[DFT-HSE06] alpha-B6O: theoretical VBM–CBM gap = 2.8 eV